{"formula": "alpha-ThSi2-type LaGe2", "sg": "I4_1/amd", "case": "r²SCAN geometry", "xc": "r²SCAN + Boltzmann transport with a constant mean free path", "remark": "this method missed its lab check", "apparent carrier conc. n_Hall at 295 K (from magnitude of avg. RH) [×10²² cm⁻³]": 1.04, "Hall mobility per nanometre of carrier mean free path (T = 295 K) [cm2/V·s]": 3.15}
{"formula": "Na3AgIn2", "sg": "Fd-3m", "case": "r²SCAN geometry", "xc": "LAK + Boltzmann transport with a constant mean free path", "remark": "the same calculation in r2SCAN missed its lab check; may not be converged", "apparent carrier conc. n_Hall at 295 K (from magnitude of avg. RH) [×10²² cm⁻³]": 1.38, "Hall mobility per nanometre of carrier mean free path (T = 295 K) [cm2/V·s]": 1.45}
{"formula": "La7Os4C9", "sg": "C2/m", "case": "r2SCAN structure, axes b < c < a", "xc": "LAK + Boltzmann transport with a constant mean free path", "remark": "the same calculation in r2SCAN missed its lab check", "apparent carrier conc. n_Hall at 295 K (from magnitude of avg. RH) [×10²² cm⁻³]": 0.676, "Hall mobility per nanometre of carrier mean free path (T = 295 K) [cm2/V·s]": 1.43}
{"formula": "Ca3Ni7B2", "sg": "R-3m", "case": "r²SCAN geometry", "xc": "PBEsol + Boltzmann transport with a constant mean free path", "remark": "the same calculation in r2SCAN missed its lab check; so anisotropic that a polycrystal's value can lie far from the mean", "apparent carrier conc. n_Hall at 295 K (from magnitude of avg. RH) [×10²² cm⁻³]": 0.784, "Hall mobility per nanometre of carrier mean free path (T = 295 K) [cm2/V·s]": 2.26}
{"formula": "orthorhombic RuB2", "case": "r²SCAN geometry, a < c < b setting", "xc": "LAK + Boltzmann transport with a constant mean free path", "remark": "the same calculation in r2SCAN missed its lab check", "apparent carrier conc. n_Hall at 295 K (from magnitude of avg. RH) [×10²² cm⁻³]": 10.9, "Hall mobility per nanometre of carrier mean free path (T = 295 K) [cm2/V·s]": 0.292}
{"formula": "Zr5AgIn3", "sg": "P6_3/mcm", "case": "r²SCAN geometry", "xc": "r²SCAN+SOC + Boltzmann transport with a constant mean free path", "remark": "the same calculation in r2SCAN missed its lab check; so anisotropic that a polycrystal's value can lie far from the mean", "apparent carrier conc. n_Hall at 295 K (from magnitude of avg. RH) [×10²² cm⁻³]": 2.74, "Hall mobility per nanometre of carrier mean free path (T = 295 K) [cm2/V·s]": 1.24}
{"formula": "Y3Os", "sg": "Pnma", "case": "r2SCAN-relaxed structure, c < a < b", "xc": "PBEsol + Boltzmann transport with a constant mean free path", "remark": "the same calculation in r2SCAN missed its lab check", "apparent carrier conc. n_Hall at 295 K (from magnitude of avg. RH) [×10²² cm⁻³]": 1.17, "Hall mobility per nanometre of carrier mean free path (T = 295 K) [cm2/V·s]": 1.68}
{"formula": "orthorhombic BaNi2P4", "case": "r2SCAN-optimized geometry with lattice parameters a < b < c", "xc": "PBEsol + Boltzmann transport with a constant mean free path", "remark": "the same calculation in r2SCAN missed its lab check", "apparent carrier conc. n_Hall at 295 K (from magnitude of avg. RH) [×10²² cm⁻³]": 1.65, "Hall mobility per nanometre of carrier mean free path (T = 295 K) [cm2/V·s]": 1.75}
{"formula": "LiRhIn2", "sg": "Fm-3m", "case": "r²SCAN geometry", "xc": "PBEsol + Boltzmann transport with a constant mean free path", "remark": "the same calculation in r2SCAN missed its lab check", "apparent carrier conc. n_Hall at 295 K (from magnitude of avg. RH) [×10²² cm⁻³]": 8.15, "Hall mobility per nanometre of carrier mean free path (T = 295 K) [cm2/V·s]": 0.810}
{"formula": "Cu3Au-type Pt3Zn", "case": "r²SCAN geometry", "xc": "LAK + Boltzmann transport with a constant mean free path", "remark": "the same calculation in r2SCAN missed its lab check", "apparent carrier conc. n_Hall at 295 K (from magnitude of avg. RH) [×10²² cm⁻³]": 9.42, "Hall mobility per nanometre of carrier mean free path (T = 295 K) [cm2/V·s]": 1.00}
{"formula": "BaRu2P2", "sg": "I4/mmm", "case": "r2SCAN structure", "xc": "r²SCAN+SOC + Boltzmann transport with a constant mean free path", "remark": "the same calculation in r2SCAN missed its lab check", "apparent carrier conc. n_Hall at 295 K (from magnitude of avg. RH) [×10²² cm⁻³]": 2.88, "Hall mobility per nanometre of carrier mean free path (T = 295 K) [cm2/V·s]": 0.925}
{"formula": "B33 ZrNi", "case": "r²SCAN geometry, a < c < b setting", "xc": "r²SCAN + Boltzmann transport with a constant mean free path", "remark": "this method missed its lab check; the lattice has imaginary phonons at 295 K in one or more functionals; the bands' parts of the mean Hall coefficient nearly cancel, so unequal scattering could change even its sign", "apparent carrier conc. n_Hall at 295 K (from magnitude of avg. RH) [×10²² cm⁻³]": 23.9, "Hall mobility per nanometre of carrier mean free path (T = 295 K) [cm2/V·s]": 0.164}